Simulation summary

amorphous SiO2 surface bearing 4.1 OH groups per nm², bis(tert-butylimido)bis(dimethylamido)molybdenum adsorbed on a full inhibitor layer of butylphosphonic acid (bound by BuPO3H2 + OH* → PC4H10O3* + H2O; 3.4 per nm²), less one molecule per cell,, 1.45 nm² cell, gas at 10 Pa / transition-state theory on HSE06-D3(BJ)//r2SCAN+rVV10 (remark: not checked against measurements; one patch of a glass that a learned potential made; the slab has a lower form; with estimated vibrations) / log10 of the equilibrium fractional coverage by the intact molecule, ignoring reactions (250 °C) -6.3
gaseous PhNO2⁺, doublet, cation of: nitrobenzene / ωB97X-D3(BJ) / Hirshfeld charge on each O atom -0.14 e / Hirshfeld charge on the N atom 0.23 e / Hirshfeld charge on the C atom that bears no H 0.05 e / least positive Hirshfeld charge on one CH group 0.11 e / most positive Hirshfeld charge on one CH group 0.22 e / Hirshfeld spin population on each O atom 0.00